Simulation summary

Formula, Symmetry, Functional, Remark, ZnInGa–ZnCdGa mixing energy (P4/nmm endmembers as reference) [meV atom⁻¹]
Zn2CdInGa2, P4mm, hybrid DFT (HSE06), doubtful: it includes the strain energy of another functional's geometry, 3.906